Simulation summary

cubic C1 Hf2(100) surface (space group Fd-3m) | r²SCAN | surface formation energy 2.0 J m-2
tetragonal Mg1 Nd1 Si2(112) surface (space group I4_1/amd) | r²SCAN | surface formation energy 1.0 J m-2
monoclinic O9 Ta4(31-1) surface (space group C2/c) | r²SCAN | surface formation energy 1.1 J m-2
monoclinic As2 O10 Sr5(10-2) surface (space group P2_1) | r²SCAN (remark: perhaps lowered by a distortion) | surface formation energy 0.6 J m-2
orthorhombic Cu1 S3 V1(310) surface (space group C222_1) | r²SCAN | surface formation energy 0.1 J m-2
Ag4PbMg13In2Te20 (space group P1), (112) surface | r²SCAN+rVV10 (remark: may be polar) | surface formation energy 0.5 J m-2
CsCu5O3 (space group R-3m), (0001) surface | r²SCAN+U+rVV10 | surface formation energy 0.4 J m-2
rock-salt PbSe (space group Fm-3m), (100) surface | r²SCAN | surface formation energy 0.2 J m-2
Zn2InS4 (space group R-3m), (01-15) surface | r²SCAN+rVV10 | surface formation energy 0.3 J m-2
tetragonal As2 Fe4 Si1(110) surface (space group I4/mcm) | r²SCAN | surface formation energy 0.7 J m-2
monoclinic Cu2 O11 Ta4(111) surface (space group C2/c) | r²SCAN+U | surface formation energy 1.2 J m-2
rhombohedral As2 C5 Zr6(0001) surface (space group R-3m) | r²SCAN | surface formation energy 0.1 J m-2
Fe3Ni5Si (space group P4/mmm), (103) surface | r²SCAN | surface formation energy 2.3 J m-2
rhombohedral Ge3 Mo3 Ni1 Si1(3-1-21) surface (space group R3), NSP calculation | r²SCAN | surface formation energy 1.7 J m-2
tetragonal Ir2 Ni5 Zn1(110) surface (space group P4/mmm) | r²SCAN | surface formation energy 2.4 J m-2
monoclinic O5 Ru2(11-1) surface (space group C2/c) | r²SCAN | surface formation energy 1.1 J m-2
trigonal Ba2 Gd5 Sb3 Te4(0001) surface (space group P3m1) | r²SCAN | surface formation energy 0.7 J m-2
tetragonal C3 Li4 N2(101) surface (space group P4/mmm) | r²SCAN | surface formation energy 0.3 J m-2
monoclinic Au3 Cu6 Si1(11-2) surface (space group C2/m) | r²SCAN | surface formation energy 1.2 J m-2
CsAgTe (space group Cmcm), (110) surface | r²SCAN+rVV10 (remark: perhaps lowered by a distortion) | surface formation energy 0.2 J m-2
monoclinic Cu2 Se3 Sn1 Te1 Zn1(100) surface (space group Cm) | r²SCAN+rVV10 | surface formation energy 0.5 J m-2
triclinic Cl10 Cr2 F2 K1 Tl3 V2(150) surface (space group P1) | r²SCAN (remark: may be polar) | surface formation energy 0.4 J m-2
tephroite (Mn2SiO4), (100) slab | r²SCAN | surface formation energy 0.8 J m-2
orthorhombic B7 Sc2 W5(010) surface (space group Cmcm) | r²SCAN | surface formation energy 3.3 J m-2
monoclinic Mo7 N12 Ti1(101) surface (space group Cm) | PBEsol | surface formation energy 2.0 J m-2
orthorhombic Ca1 Ga1 Se4 Y1(101) surface (space group Pnma) | r²SCAN+rVV10 | surface formation energy 0.6 J m-2
triclinic In1 Mg11 S4 Se8(010) surface (space group P1) | r²SCAN (remark: may be polar) | surface formation energy 0.5 J m-2
orthorhombic Cr1 O8 Sc1 Ta2(100) surface (space group Imm2) | r²SCAN | surface formation energy 1.1 J m-2
tetragonal Ag1 Bi1 F4(112) surface (space group P4/mmm) | r²SCAN | surface formation energy 0.4 J m-2
cubic Ga2 O1 Ti6(110) surface (space group Fm-3m) | r²SCAN | surface formation energy 2.2 J m-2
YHfPt6 (space group R-3m), (01-12) surface | r²SCAN | surface formation energy 1.9 J m-2
orthorhombic Al3 In1 P4(110) surface (space group Pmc2_1) | r²SCAN | surface formation energy 1.0 J m-2